First-principles data

We ran TM on neutral Mo on the Zr site in orthorhombic Zr2MoGe6 (C222, orthorhombic) (36-atom cell) and found that its density of states within about 0.4 eV of the Fermi level is 0.350 states/eV per atom.

When a Ta-for-Nb substitution in tetragonal Nb2In (I4/mmm, tetragonal) (1 in 18) is calculated with HSE12s, the density of states within about 0.4 eV of the Fermi level is 0.606 states/eV per atom.

We ran r2SCAN meta-GGA on a neutral vacant Ni site in trigonal CoNi2Ga6 (P-3m1, trigonal) (36-atom cell) and found that its density of states within about 0.4 eV of the Fermi level is 0.487 states/eV per atom.

We ran HSEsol on a Cr-for-Ta substitution in A15 Ta3Sn (1 in 24) and found that its density of states within about 0.4 eV of the Fermi level is 0.735 states/eV per atom.